Calculated properties

When Bi₂MgSrBa in Cmc2₁ (T = 300 K) is calculated with r2SCAN+rVV10, the frequency at which the normalised accumulated lattice thermal conductivity reaches 50% is 30 cm^-1 and the frequency at which the normalised accumulated lattice thermal conductivity reaches 90% is 75 cm^-1.

We ran r2SCAN+rVV10 on LaSe₂ (lanthanum diselenide) in P2₁/c (T = 600 K) and found that its frequency at which the normalised accumulated lattice thermal conductivity reaches 50% is 49 cm^-1 and its frequency at which the normalised accumulated lattice thermal conductivity reaches 90% is 122 cm^-1.

We ran DFT-r2SCAN on Ca₂PN₃ in Cmce (T = 300 K) and found that its frequency at which the normalised accumulated lattice thermal conductivity reaches 50% is 97 cm^-1 and its frequency at which the normalised accumulated lattice thermal conductivity reaches 90% is 296 cm^-1.

When BaCuO₂ (barium cuprate) in Cmcm (T = 300 K) is calculated with DFT-r2SCAN, the frequency at which the normalised accumulated lattice thermal conductivity reaches 50% is 83 cm^-1 and the frequency at which the normalised accumulated lattice thermal conductivity reaches 90% is 289 cm^-1.